Compound, Functional, Lowest exchange energy with the second layer [eV], Barrier of O + H [eV], Barrier of OH + H [eV], Log10 of the cleaning time in seconds
"Pt3In/Ru(0001) at −1% strain, 160 °C, 10000 Pa", VASP (RPBE), 1.17, 0.80, 0.63, 1.43